Task: estimate the DFT-LDA result for the tetragonal Cs2GeF2Cl4(100) surface (I4/mmm, No. 139) (3.5 Å slab) (remark: doubtful: it includes the strain energy of another functional's geometry).
Answer: surface energy 0.20 J/m²

Q: What does r2SCAN meta-GGA give for Zn2MnNbO6 (P1)?
A: The net magnetic moment is 0.40 μB per atom.